Q: What does HSE give for a Ca atom occupying a Ba lattice site (Ca$_{Ba}$) in rhombohedral barium metatitanate [R3m, #160] (remark: the carriers may be the host's own; a charge may not be stable; the host's gap is unsure)?
A: The transition level above valence band (+2/0) is 0.82 eV and the transition level below conduction band (+2/0) is 3.34 eV.

Q: What does r2SCAN on r2SCAN+rVV10 geometries give for one HCl molecule in normal-density SiO$_{2}$ continuous random network generated by bond switching (lowest-energy site in one cell, centered 3.19 Å from the nearest atom of the pristine glass, shortest contact H–O 1.95 Å) (remark: not checked against measurements; the glass is a bond-switching model)?
A: The solution energy (from the free gas, negative if bound) is -0.20 eV.

Q: What does r2SCAN+rVV10 give for wurtzite AlN containing 8.33 at.% iron relative to total cations (0 GPa, Al$_{44}$Fe$_{4}$N$_{48}$ quasirandom supercell, single configuration)?
A: The volume per cation site is 20.96 Å³, the c/a ratio is 1.602, the mean internal parameter u is 0.3816 and the net spin moment of the cell (from a start with parallel spins) is 20 μB.

Q: What does RPBE give for V at the Σ7 symmetric tilt grain boundary with [0001] tilt axis and (21-30) boundary plane in hcp Ru (area per solute atom of 0.61 nm²) (remark: only its sign in r2SCAN was checked against measurements; the host has moments that may be an artifact)?
A: The Rice-Wang change in the work of separation per solute atom (negative if embrittling) (solute at its most stable site on either fracture surface) is -0.07 eV.

Q: What does HSE06 on r2SCAN+rVV10 geometries give for polar orthorhombic Hf$_{0.5}$Zr$_{0.5}$O$_{2}$ (space group Pca2₁) ((101) film, equibiaxial strain +3%, one SQS realization (Hf$_{16}$Zr$_{16}$O$_{64}$), lowest unconstrained path found for polarization switching in 32 f.u.)?
A: The theoretical band gap (at the transition state) is 5.58 eV.

Task: estimate the ωB97X-D3(BJ) result for the reactant complex of the gas-phase reaction MoCp2 + cyclo[NHSiH2NHSiH2] → MoH(cyclo[NSiH2NHSiH2])Cp2 (triplet; second reactant: a molecular model of a silazane ring of two Si; surface modeled: silicon nitride).
Answer: total Hirshfeld charge on the first reactant's atoms 0.04 e and net spin population on the first reactant's atoms 1.96

Q: What does ωB97X-D3(BJ) give for the MoHF$_{5}$···GeH$_{3}$F product complex formed by gas-phase ligand exchange between MoF$_{6}$ and GeH$_{4}$ (spin-zero state)?
A: The entropy at 298 K and 1 bar relative to the separated reactants is -113.9 J/(mol K) and the total Hirshfeld charge on the first reactant's atoms is -0.30 e.

Q: What does rev-vdW-DF2 give for CoCl adsorbed on Al/Co-terminated CoAl(110) precovered with 6.6 H per nm² (0.91 nm² cell)?
A: The net Bader charge on the adsorbate is -0.48 e, the work function change on adsorption is 0.79 eV and the highest harmonic wavenumber of the adsorbate is 430 cm-1.

Q: What does HSE give for interstitial H in amorphous In-Sn-Zn oxide (In:Sn:Zn = 4:1:1) (150-atom sample no. 2, Fermi level at the conduction band minimum, against ½H2) (remark: a learned potential made the glass; the activation energy is too high, to judge by measurements on In-Ga-Zn oxides)?
A: The lowest formation energy plus long-range migration barrier (charge +1) is -0.41 eV.

Q: What does r²SCAN give for an O atom (bonded to 3 Zn; 1.72 Å from the defect) at interstitial H (charge +1; as a hydroxyl; nearest metals Ga at 2.4 Å, Zn at 2.4 Å, Zn at 2.5 Å, Zn at 2.9 Å and Zn at 3.0 Å) in a-GaZnO (Ga:Zn = 1:2) (remark: not checked against measurements; a learned potential made the glass; includes a lasting rearrangement of the glass; without the cell's charged background, about 0.2 eV higher per unit of positive charge; with the core hole its sign may differ)?
A: The initial-state O 1s binding-energy shift (relative to its element's mean in the defect-free film) is -0.17 eV and the initial-state O 1s binding-energy shift (relative to the same atom without the defect) is 0.51 eV.

Task: estimate the HSE06 ΔSCF on r2SCAN geometries result for Al on Mg's site next to a vacancy of O in MgO [Fm-3m] (charge +1, atom: Mg with 5 O at 2.08 to 2.12 Å, 2.1 Å from the defect) (remark: such values missed their lab check, which had only other elements; the frozen core may make Mg's shifts 10 to 20% too large).
Answer: core-level Mg 2p binding-energy shift (relative to the perfect crystal) 0.10 eV

Task: estimate the LAK on r2SCAN geometries result for an O atom (bonded to 3 In and 1 Zn; 3.19 Å from the defect) at an O vacancy holding one H (charge +1; as H on metal; the missing O was bonded to 2 In and 2 Zn; nearest metals Zn at 2.0 Å, In at 2.1 Å, Zn at 2.1 Å, In at 2.5 Å and Zn at 2.9 Å) in a-InZnO (In:Zn = 1:2) (remark: such values missed their lab check; a learned potential made the glass).
Answer: quadrupole coupling C_Q of ¹⁷O -3.25 MHz

Task: estimate the HISS result for vacant O site in amorphous In–Y oxide (In:Y = 5:1) (mean over sites, Fermi level at the conduction band minimum, against ½O$_{2}$) (remark: a learned potential made the glass; not checked against measurements; some of its traps are shallow in r2SCAN, and may ionise in a larger cell; at some sites another trap is over 1 eV lower).
Answer: formation energy (charge 0) 4.08 eV

Q: What does binary-encounter-Bethe (BEB) theory on Hartree-Fock orbitals with an ωB97M-V threshold give for gaseous MgCp(vinyl) (name: (cyclopentadienyl)(vinyl)magnesium) (remark: this method missed its lab check)?
A: The peak total electron-impact ionization cross section is 18.4 Å².

Q: What does LAK on r2SCAN geometries give for In$_{2}$O$_{3}$ (Ia-3) doped with niobium to 4.8×10²⁰ cm⁻³ (1.56% of the indium sites) (neutral impurity under periodic boundary conditions, site surrounded by 6 O, site-symmetry group 2, cell held at the undoped r2SCAN lattice, without spin-orbit coupling) (remark: not checked against measurements)?
A: The Fermi level above the conduction band edge (undoped host with as many electrons in jellium) is 1.174 eV.

Task: estimate the ωB97X-D3(BJ) result for the vapor-phase conversion of CoH(PF$_{3}$)$_{3}$ into CoH$_{3}$(PF$_{3}$)$_{3}$ via H$_{2}$ oxidative addition.
Answer: reaction entropy at 298 K and 1 bar -138.3 J/(mol K) and zero-point contribution to the reaction enthalpy 17.0 kJ/mol